First-principles data

Ti3O5 (space group Cmcm), (001) surface, 5.0 Å film by PBEsol -> VBM depth below vacuum 4.76 eV
In2Cu3ScO6 (space group C2/m, monoclinic), (010) facet, 9.8 Å film by PBEsol -> VBM depth below vacuum 4.46 eV